DFT results

Task: estimate the r2SCAN result for cubic Zn$_4$Ga$_3$B$_3$O$_{13}$ [P$\bar{4}$3n, cubic].
Answer: shear modulus 55 GPa and Young's modulus 148 GPa

Q: What does r2SCAN give for cubic Y$_2$H$_3$F [Pn$\bar{3}$m, cubic]?
A: The shear modulus is 54 GPa and the Young's modulus is 137 GPa.

Task: estimate the r2SCAN+rVV10 result for monoclinic AgAuO$_3$ [C2, monoclinic].
Answer: shear modulus 42 GPa and Young's modulus 112 GPa

Q: What does r2SCAN give for tetragonal SrMg$_2$Pd$_2$ [I4/mmm, tetragonal]?
A: The shear modulus is 24 GPa and the Young's modulus is 64 GPa.

Q: What does r2SCAN+D4 give for Li2Ge2S5 [Pmm2]?
A: The shear modulus is 18 GPa and the Young's modulus is 47 GPa.

Task: estimate the r2SCAN result for Ba3Al2Sb4 [Pnnm].
Answer: shear modulus 18 GPa and Young's modulus 45 GPa

Q: What does r2SCAN give for PbHfO3 [Pbam]?
A: The shear modulus is 79 GPa and the Young's modulus is 198 GPa.

Task: estimate the r2SCAN result for TlSbO2 [C2/c].
Answer: shear modulus 14 GPa and Young's modulus 33 GPa